First-principles data

formula & symmetry & functional & maximum TSM electromechanical coupling k² [%] & largest thin-film piezoelectric coefficient e$_{31}$,f [C/m2] & max. energy harvesting FoM [GPa] \\
\hline
ordered CdSiAs$_{1.5}$P$_{0.5}$ & C2, #5 & DFT-r2SCAN & 0.4 & 0.17 & 0.2 \\
Sr$_{4}$OI$_{6}$ & P6$_{3}$mc, #186 & r2SCAN+rVV10 and r2SCAN & 0.1 & 0.03 & 0.02 \\
Mg$_{3}$MnSe$_{4}$ & Pmn2$_{1}$, #31 & r2SCAN+rVV10 and HSE06 & 6.0 & 0.42 & 2.6 \\
Mg$_{2}$SiSe$_{4}$ & I$\bar{4}$2m, #121 & r2SCAN+rVV10 and r2SCAN & 5.1 & 0.30 & 1.4 \\
ZnBeTe$_{2}$ & I$\bar{4}$2d, #122 & r2SCAN+rVV10 and r2SCAN & 0.4 & 0.13 & 0.2 \\
CaBi$_{2}$TiO$_{6}$ & R3, #146 & DFT-r2SCAN & 62.4 & 5.86 & 65.0 \\
TaV$_{2}$MoO$_{6}$ & R3, #146 & r2SCAN+U and HSE06 & 2.7 & 0.75 & 4.2 \\
Cd$_{5}$(BO$_{3}$)$_{3}$Cl & Cm, #8 & DFT-r2SCAN & 12.5 & 1.63 & 20.2 \\
AlCrSbO6 & P42nm & r2SCAN+U and HSE06 & 0.0 & 0.07 & 0.04 \\
Li$_{2}$PO$_{2}$N & Cmc2$_{1}$, #36 & DFT-r2SCAN & 5.0 & 0.61 & 5.2 \\
BN & P$\bar{6}$m2, #187 & r2SCAN+rVV10 and r2SCAN & 0.6 & 0.43 & 3.3 \\
Cs2Se3 & Cmc21 & r2SCAN+rVV10 and r2SCAN & 0.9 & 0.17 & 0.49 \\
Cd4Te3S & Pmn21 & r2SCAN+rVV10 and r2SCAN & 1.2 & 0.21 & 0.47 \\
Ca$_{4}$Ta$_{6}$O$_{19}$ & I23, #197 & DFT-r2SCAN & 12.7 & 1.64 & 7.8 \\
Cu2ZnGeSe2S2 & Fmm2 & DFT-r2SCAN & 0.1 & 0.02 & 0 \\
Zr$_{2}$ON$_{2}$ & P1, #1 & DFT-r2SCAN & 0.1 & 0.19 & 0.14 \\